{"formula": "Rb4RhO4", "sg": "No. 87", "xc": "r2SCAN with spin–orbit coupling", "MAE per unit volume [MJ/m³]": 0.71, "anisotropy energy E_ani [meV per magnetic atom]": 0.95}
{"formula": "Gd2Ge2O7", "sg": "No. 12", "xc": "r2SCAN with spin–orbit coupling", "MAE per unit volume [MJ/m³]": 0.37, "anisotropy energy E_ani [meV per magnetic atom]": 0.19}
{"formula": "PtIn6Ge2", "sg": "No. 189", "xc": "r2SCAN", "EFG V_zz (Pt) [×10²¹ V/m²]": 6.27, "asymmetry parameter of the electric field gradient at Pt": 0.00}
{"formula": "AlGaSb2(001)–hafnium interface", "xc": "r2SCAN", "areal energy density of the interface [J/m^2]": 0.16}
{"formula": "Ba3Au2Zn2Sb4", "sg": "No. 164", "case": "gold-197 Mössbauer spectra", "xc": "r2SCAN+rVV10", "Au Mössbauer ΔE_Q [mm/s]": 4.76, "EFG V_zz (Au) [×10²¹ V/m²]": 44.9, "asymmetry parameter of the electric field gradient at Au": 0.00}
{"formula": "Na2SiO3", "sg": "Cmc21", "xc": "r2SCAN", "Kurtz–Perry effective second-harmonic generation coefficient d_KP [pm/V]": 0.08, "largest second-harmonic generation d coefficient for all-parallel polarisations [pm/V]": 0.16, "Miller's delta [pm/V]": 0.032}
{"formula": "Mn5Ga2Al", "sg": "No. 139", "xc": "r2SCAN with spin–orbit coupling", "MAE per unit volume [MJ/m³]": 0.19, "anisotropy energy E_ani [meV per magnetic atom]": 0.026}
{"formula": "Sr3IrN3", "sg": "No. 176", "xc": "r2SCAN", "abs(C_Q) for Ir [MHz]": 76.2, "highest nuclear quadrupole resonance frequency of iridium [MHz]": 38.1}
{"formula": "AuSnSb2", "sg": "No. 65", "case": "gold-197 Mössbauer spectra", "xc": "r2SCAN+rVV10", "Au Mössbauer ΔE_Q [mm/s]": 1.19, "EFG V_zz (Au) [×10²¹ V/m²]": 10.8, "asymmetry parameter of the electric field gradient at Au": 0.51}
{"formula": "Ba2PrPaS6", "sg": "No. 14", "xc": "r2SCAN+rVV10", "remark": "4f levels left out", "energy of formation including the spin-orbit interaction [eV atom⁻¹]": -2.285}
{"formula": "YOF", "sg": "Pnma", "case": "Ni on Y's site, in the growth that favours it most", "xc": "r2SCAN with HSE06 band edges", "formation energy ΔE_f with the Fermi level at the center of the bandgap [eV]": 0.77}
{"formula": "Cu2S", "sg": "No. 96", "case": "electrons in the conduction band", "xc": "HSE06 with spin–orbit coupling", "Seebeck coefficient (1e+18 cm⁻³ doping, 300 K) [μV/K]": -333, "Seebeck coefficient (1e+19 cm⁻³ doping, 300 K) [μV/K]": -154, "Seebeck coefficient (1e+20 cm⁻³ doping, 300 K) [μV/K]": -64}
{"formula": "Ca2Ni15Cu2", "sg": "No. 166", "xc": "r2SCAN with spin–orbit coupling", "MAE per unit volume [MJ/m³]": 0.42, "anisotropy energy E_ani [meV per magnetic atom]": 0.042, "μ₀H_K [T]": 2.5, "magnetic hardness parameter κ": 1.69, "theoretical (BH)_max [kJ/m³]": 37}
{"formula": "Cu2Nb8O21", "sg": "No. 12", "xc": "r2SCAN", "conduction-band polaron mass [m0]": 3.6}
{"formula": "La2Pd2AsPO2", "sg": "P4mm", "xc": "r2SCAN", "single-axis rms displacement u_rms (La, 0 K) [angstrom]": 0.034, "single-axis rms displacement u_rms (Pd, 0 K) [angstrom]": 0.042, "single-axis rms displacement u_rms (As, 0 K) [angstrom]": 0.043, "single-axis rms displacement u_rms (P, 0 K) [angstrom]": 0.053, "single-axis rms displacement u_rms (O, 0 K) [angstrom]": 0.058}
{"formula": "NiRh4Cu", "sg": "P4/mmm", "xc": "r2SCAN with spin–orbit coupling", "orbital magnetic moment of copper with spins along the a axis [Bohr magnetons]": 0.003}